Simulation summary

* ordered AuBr<sub>0.5</sub>I<sub>0.5</sub> (P4<sub>2</sub>cm, no. 101), nanosheet, 1 layer thick: DFT (LDA) (remark: doubtful) electron affinity 3.26 eV